Q: What does ωB97M-V//ωB97X-D3(BJ) give for the fragmentation of gaseous RuCl(NH₂)⁺ to Ru(NH₂)⁺ and a neutral Cl atom (remark: not checked against measurements)?
A: The dissociation energy at 0 K is 2.82 eV.

Task: estimate the ωB97M-V//ωB97X-D3(BJ) result for the gas-phase dissociation Si(NHSiMe3)⁻ → Si + NHSiMe3⁻ (remark: not checked against measurements; a ground state's spin is unsure).
Answer: dissociation energy at 0 K 3.07 eV

Task: estimate the ωB97M-V//ωB97X-D3(BJ) result for the breakup of the free BCl₂(NH₂)⁻ ion into separated BCl₂ and NH₂⁻ fragments (remark: not checked against measurements; the ion is at best metastable; a dipole-bound anion wouldn't show in this basis).
Answer: dissociation energy at 0 K 4.47 eV

Q: What does ωB97M-V//ωB97X-D3(BJ) give for the gas-phase dissociation RuMeCl2⁺ → RuMeCl + Cl⁺ (remark: not checked against measurements; a ground state's spin is unsure)?
A: The dissociation energy at 0 K is 7.36 eV.